According to detailed balance with unit sticking on rev-vdW-DF2, ZnF₂/Ir(111) (remark: this method missed its lab check on binding energies) has a log10 of the desorption rate constant in s⁻¹ at 200 °C of 1.0, a log10 of the desorption rate constant in s⁻¹ at 300 °C of 3.3 and a log10 of the desorption rate constant in s⁻¹ at 400 °C of 5.0.
At the detailed balance with unit sticking on optB88-vdW//rev-vdW-DF2 level, CH2CHCHCO adsorbed on Rh(111) (remark: the same calculation in rev-vdW-DF2 missed its lab check on binding energies) shows a log10 of the desorption rate constant in s⁻¹ at 200 °C of -10.6, a log10 of the desorption rate constant in s⁻¹ at 300 °C of -5.3 and a log10 of the desorption rate constant in s⁻¹ at 400 °C of -1.7.
According to detailed balance with unit sticking on r2SCAN+rVV10//rev-vdW-DF2, H₂O(ads) on CoSi(100) with Co/Si termination (remark: the same calculation in rev-vdW-DF2 missed its lab check on binding energies; the slab's lower magnetic state isn't used) has a log10 of the desorption rate constant in s⁻¹ at 200 °C of 7.2, a log10 of the desorption rate constant in s⁻¹ at 300 °C of 8.6 and a log10 of the desorption rate constant in s⁻¹ at 400 °C of 9.5.
At the detailed balance with unit sticking on r2SCAN+rVV10//rev-vdW-DF2 level, NH₃/W(110) (remark: the same calculation in rev-vdW-DF2 missed its lab check on binding energies) shows a log10 of the desorption rate constant in s⁻¹ at 200 °C of 2.2, a log10 of the desorption rate constant in s⁻¹ at 300 °C of 4.4 and a log10 of the desorption rate constant in s⁻¹ at 400 °C of 6.0.
At the detailed balance with unit sticking on r2SCAN+rVV10//rev-vdW-DF2 level, the C(CH₂CH₃)CH₂CH₂CH₂CH ring adsorbed on Ni(111) (remark: the same calculation in rev-vdW-DF2 missed its lab check on binding energies) shows a log10 of the desorption rate constant in s⁻¹ at 200 °C of 3.7, a log10 of the desorption rate constant in s⁻¹ at 300 °C of 6.2 and a log10 of the desorption rate constant in s⁻¹ at 400 °C of 7.9.
At the detailed balance with unit sticking on rev-vdW-DF2 level, MoBr4 adsorbed on Mo(321) (remark: this method missed its lab check on binding energies) shows a log10 of the desorption rate constant in s⁻¹ at 200 °C of -51.2, a log10 of the desorption rate constant in s⁻¹ at 300 °C of -39.2 and a log10 of the desorption rate constant in s⁻¹ at 400 °C of -30.8.
At the detailed balance with unit sticking on r2SCAN+rVV10//rev-vdW-DF2 level, C₂H₂/Ru(0001) (remark: the same calculation in rev-vdW-DF2 missed its lab check on binding energies) shows a log10 of the desorption rate constant in s⁻¹ at 200 °C of -20.1, a log10 of the desorption rate constant in s⁻¹ at 300 °C of -13.6 and a log10 of the desorption rate constant in s⁻¹ at 400 °C of -9.1.
At the detailed balance with unit sticking on optB88-vdW//rev-vdW-DF2 level, NH₃ adsorbed on C49 TiSi₂(021) with Si termination (a < c < b setting) (remark: the same calculation in rev-vdW-DF2 missed its lab check on binding energies) shows a log10 of the desorption rate constant in s⁻¹ at 200 °C of 9.1, a log10 of the desorption rate constant in s⁻¹ at 300 °C of 10.2 and a log10 of the desorption rate constant in s⁻¹ at 400 °C of 11.0.
At the detailed balance with unit sticking on RPBE//rev-vdW-DF2 level, CH₃NH₂/MoSi₂(110) (tetragonal phase, Mo/Si-terminated) (remark: the same calculation in rev-vdW-DF2 missed its lab check on binding energies) shows a log10 of the desorption rate constant in s⁻¹ at 200 °C of 10.2, a log10 of the desorption rate constant in s⁻¹ at 300 °C of 11.2 and a log10 of the desorption rate constant in s⁻¹ at 400 °C of 12.0.
According to detailed balance with unit sticking on optB88-vdW//rev-vdW-DF2, CH₃C(CH₂)NH₂/Co(0001) (remark: the same calculation in rev-vdW-DF2 missed its lab check on binding energies) has a log10 of the desorption rate constant in s⁻¹ at 200 °C of 3.6, a log10 of the desorption rate constant in s⁻¹ at 300 °C of 6.2 and a log10 of the desorption rate constant in s⁻¹ at 400 °C of 8.0.
According to detailed balance with unit sticking on rev-vdW-DF2, CH3OH adsorbed on Si-terminated PtSi(011) (axes b < a < c) (remark: this method missed its lab check on binding energies) has a log10 of the desorption rate constant in s⁻¹ at 200 °C of 8.5, a log10 of the desorption rate constant in s⁻¹ at 300 °C of 9.8 and a log10 of the desorption rate constant in s⁻¹ at 400 °C of 10.7.
At the detailed balance with unit sticking on r2SCAN+rVV10//rev-vdW-DF2 level, Al(N(CH₃)₂)F₂ adspecies on the (110) surface of Al/Co-terminated CoAl (remark: the same calculation in rev-vdW-DF2 missed its lab check on binding energies; the slab's lower magnetic state isn't used) shows a log10 of the desorption rate constant in s⁻¹ at 200 °C of -6.8, a log10 of the desorption rate constant in s⁻¹ at 300 °C of -2.4 and a log10 of the desorption rate constant in s⁻¹ at 400 °C of 0.6.
According to detailed balance with unit sticking on optB88-vdW//rev-vdW-DF2, CH₃CHO(ads) on RhAl(110) with Al/Rh termination (remark: the same calculation in rev-vdW-DF2 missed its lab check on binding energies) has a log10 of the desorption rate constant in s⁻¹ at 200 °C of 7.3, a log10 of the desorption rate constant in s⁻¹ at 300 °C of 9.1 and a log10 of the desorption rate constant in s⁻¹ at 400 °C of 10.4.
According to detailed balance with unit sticking on RPBE//rev-vdW-DF2, CH₃NCH₂ adsorbed on Si-terminated t-WSi₂(112) (remark: the same calculation in rev-vdW-DF2 missed its lab check on binding energies; the surface itself rearranges) has a log10 of the desorption rate constant in s⁻¹ at 200 °C of 8.8, a log10 of the desorption rate constant in s⁻¹ at 300 °C of 10.3 and a log10 of the desorption rate constant in s⁻¹ at 400 °C of 11.4.
At the detailed balance with unit sticking on rev-vdW-DF2 level, Al(CH3CH(CH2)CH3)2(CH3) adsorbed on Al-terminated Al3Ta(110) (remark: this method missed its lab check on binding energies; a bond is so stretched that an adsorbate may be little more than its pieces) shows a log10 of the desorption rate constant in s⁻¹ at 200 °C of 4.3, a log10 of the desorption rate constant in s⁻¹ at 300 °C of 6.9 and a log10 of the desorption rate constant in s⁻¹ at 400 °C of 8.8.
At the detailed balance with unit sticking on optB88-vdW//rev-vdW-DF2 level, NH₃(ads) on NiSi(111) with Ni/Si termination (remark: the same calculation in rev-vdW-DF2 missed its lab check on binding energies) shows a log10 of the desorption rate constant in s⁻¹ at 200 °C of 4.6, a log10 of the desorption rate constant in s⁻¹ at 300 °C of 6.5 and a log10 of the desorption rate constant in s⁻¹ at 400 °C of 7.7.